crystal, space group, system, functional, remark, result, experimental value
NiMnS2, R-3m, -, DFT (LDA), doubtful, density of states within about 0.4 eV of the Fermi level 0.733 states/eV per atom, -
TiMo2N3, P2/m, -, DFT (PBE), -, density of states within about 0.4 eV of the Fermi level 0.648 states/eV per atom, -
VTi2HfO8, P2, -2% axial strain in the [010] direction, DFT (LDA), doubtful, density of states within about 0.4 eV of the Fermi level 0.275 states/eV per atom; spin polarisation near the Fermi level 78.53 %, -
Zr2HfN3, C2/m, -, DFT (PBEsol), -, density of states within about 0.4 eV of the Fermi level 0.299 states/eV per atom; energy relative to the C2/m order with 44% unlike pairs -0.095 meV/atom, -
ordered TaWSe3.5Te0.5, P1, +0.8% axial strain in the [001] direction, rev-vdW-DF2, "doubtful: the cells may differ in a second way, such as a distortion that only some of them made, so their differences needn't come from the stated change", density of states within about 0.4 eV of the Fermi level 0.474 states/eV per atom, -
VHfS4, P-3m1, under biaxial strain of -2% in the (0001) plane, DFT (PBE), -, density of states within about 0.4 eV of the Fermi level 0.368 states/eV per atom; spin polarisation near the Fermi level 61.44 %; largest spin moment on one atom 1.298 μB, -
MnFeNi6, Cmmm, -1.5% biaxial strain in the (001) plane, DFT (PBEsol), -, "density of states within about 0.4 eV of the Fermi level 0.847 states/eV per atom; spin polarisation near the Fermi level -16.66 %; largest spin moment on one atom 3.073 μB; energy relative to the unstrained cell 4.549 meV/atom; mean in-plane stress, positive in tension -4.678 GPa", -
NiAs-type MnSb, P63/mmc, spins alternating (0001) planes, DFT (PBE), -, density of states within about 0.4 eV of the Fermi level 0.948 states/eV per atom; largest spin moment on one atom 2.997 μB; energy relative to the ferromagnetic start 108.4 meV per Mn atom, "MnSb (NiAs type, P63/mmc): ordered moment 3.3 μB (powder, for Mn, 293 K, magnetic form factor extrapolated to zero scattering vector, neutron diffraction)"
rhombohedral Bi, R-3m, -, DFT (PBEsol), doubtful, density of states within about 0.4 eV of the Fermi level 0.162 states/eV per atom, -
Mo2WNbS8, Pmm2, +1.5% [100]/[001] shear strain, r2SCAN+D3(BJ), -, density of states within about 0.4 eV of the Fermi level 0.269 states/eV per atom; energy relative to the unstrained cell 1.032 meV/atom; shear stress 1.231 GPa, -
Ge7SiC8, P3m1, "+1.6% biaxial strain in the (0001) plane, other dimensions held", rev-vdW-DF2, -, "density of states within about 0.4 eV of the Fermi level 0.173 states/eV per atom; energy relative to the unstrained cell 6.362 meV/atom; mean in-plane stress, positive in tension 4.966 GPa", -
Ni7IrGe2Si6, Pm, under biaxial strain of +3% in the (001) plane, DFT (PBEsol), -, density of states within about 0.4 eV of the Fermi level 0.309 states/eV per atom, -
NbTiCN, Cm, under biaxial strain of +1.5% in the (001) plane, DFT (PBE), -, density of states within about 0.4 eV of the Fermi level 0.355 states/eV per atom, -
Ta3Ni2Si, Fd-3m, at 2.5 GPa, DFT (PBE), "doubtful: the average over energy may be far from the value at the Fermi level itself, and can even change the other way", density of states within about 0.4 eV of the Fermi level 0.833 states/eV per atom, -
ZrTaTi2Si4, Fmmm, -, DFT (PBEsol), -, density of states within about 0.4 eV of the Fermi level 0.561 states/eV per atom; energy relative to the Pmmm order 8.422 meV/atom, -
TaW3O8, P2/m, -, DFT (r2SCAN), -, density of states within about 0.4 eV of the Fermi level 0.360 states/eV per atom, -
W2ThLaB8, Amm2, under biaxial strain of -1.5% in the (001) plane, r2SCAN+D3(BJ)-ATM+SOC, -, "density of states within about 0.4 eV of the Fermi level 0.219 states/eV per atom; energy relative to the unstrained cell 8.485 meV/atom; mean in-plane stress, positive in tension -8.328 GPa", -
Zr3CN2, C2/m, +3% axial strain in the [100] direction, DFT (PBE), -, "density of states within about 0.4 eV of the Fermi level 0.301 states/eV per atom; energy relative to the unstrained cell 12.59 meV/atom; uniaxial stress, positive in tension 10.78 GPa", -
NbW2TiS8, P3m1, -, r2SCAN+rVV10, -, density of states within about 0.4 eV of the Fermi level 0.271 states/eV per atom, -
Sn4Ni3Co3TeS3, Cm, "-2.4% strain along the [010] axis, no transverse cell relaxation", DFT (PBEsol), -, "density of states within about 0.4 eV of the Fermi level 0.633 states/eV per atom; energy relative to the unstrained cell 4.683 meV/atom; uniaxial stress, positive in tension -4.172 GPa", -
NbTiC2, R-3m, -, MS2, -, density of states within about 0.4 eV of the Fermi level 0.309 states/eV per atom, -
PtSSe, P3m1, "ordering with P3m1 symmetry, 38% of pairs unlike", PBE+D3(BJ), -, density of states within about 0.4 eV of the Fermi level 0.205 states/eV per atom; energy relative to the P-3m1 order with 25% unlike pairs -4.303 meV/atom, -
Pd2Hf3Si3, Cmcm, constrained to the Hf3Ni2Si3 lattice, DFT (PBE), -, density of states within about 0.4 eV of the Fermi level 0.364 states/eV per atom, -
MoVNbHfO8, Pmmm, -, DFT (r2SCAN), -, density of states within about 0.4 eV of the Fermi level 0.326 states/eV per atom; spin polarisation near the Fermi level 87.96 %; largest spin moment on one atom 1.327 μB, -